With r2SCAN with a full core hole, we obtain for an O atom (neighbours Zn at 1.92 Å (which has 4 O), In at 2.09 Å (4 O), In at 2.45 Å (6 O), In at 2.48 Å (5 O); 2.73 Å from the defect) at an O vacancy (charge +2; the missing O was bonded to 2 In and 1 Zn; nearest metals In at 2.2 Å, Zn at 2.3 Å, In at 2.4 Å, Ga at 3.2 Å and In at 3.5 Å) in reduced-density amorphous InGaZnO4 (ρ = 4.75 g cm⁻³) (1 eV broadening, energy scale calibrated to ZnO's measured peak) (remark: not checked against measurements; a learned potential made the glass; includes a lasting rearrangement of the glass) a peak cross-section of the O K-edge absorption (1st of 5 peaks) of 0.40 Mb, a peak cross-section of the O K-edge absorption (2nd of 5 peaks) of 0.96 Mb, a peak cross-section of the O K-edge absorption (3rd of 5 peaks) of 0.62 Mb, a peak cross-section of the O K-edge absorption (4th of 5 peaks) of 0.69 Mb and a peak cross-section of the O K-edge absorption (5th of 5 peaks) of 0.44 Mb.